{"compound": "CaFeF6", "space_group": "P21/c", "method": "r2SCAN+U", "remark": "the magnetic order is undecided", "net moment [μB/atom]": 0.00}
{"compound": "rock-salt tin monophosphide", "method": "r²SCAN", "net moment [μB/atom]": 0.00}